compound  space group  functional  remark  formation energy [eV atom⁻¹]
Rh2Ge  No. 62  HSE06  doubtful: it includes the strain energy of another functional's geometry  -0.65
Ta4AlSi  No. 97  SOGGA  doubtful: it includes the strain energy of another functional's geometry  -0.41